Calculated properties

GaB2NSb2 (P3m1) by HISS => c33 301.3 GPa, c44 72.93 GPa, Poisson's ratio νH in the Hill approximation 0.206, aggregate compressional wave velocity VP 6.247 km/s, transverse sound velocity vt of the polycrystalline aggregate 3.803 km/s, Debye temperature from elastic constants 499.1 K
Al4P3Bi (I-42m), at the lattice parameters of Ga4P3Bi by DFT-PBEsol => c33 110.4 GPa, c44 50.52 GPa, Poisson's ratio νH in the Hill approximation 0.286, aggregate compressional wave velocity VP 5.835 km/s, transverse sound velocity vt of the polycrystalline aggregate 3.193 km/s, Debye temperature from elastic constants 375.7 K